First-principles data

CoSi (P213, cubic), interstitial N atom, most stable position, N coordination: 2 Si + 3 Co | r2SCAN | shortest nitrogen-silicon distance: 1.69 Å | shortest nitrogen-cobalt distance: 1.81 Å | distance between the N atom and the closest Si site of the perfect lattice: 1.31 Å